DFT results

rutile SnO2, complex of In replacing Sn and In replacing Sn (In_{Sn}–In_{Sn}), charge +1, spin 3/2, about C1 symmetry, nucleus: Sn with 6 O at 2.00 to 2.13 Å, 2.13 Å from the atom with the most spin
functional: hybrid DFT (HSE06)
remark: a lower, rearranged state exists; a state with opposed spins is lower; the ground state is unsure; the isotropic part lacks core polarization
isotropic ¹¹⁹Sn hyperfine coupling a: 48.3 MHz
axial ¹¹⁹Sn hyperfine coupling b (A∥ = a + 2b): 1.97 MHz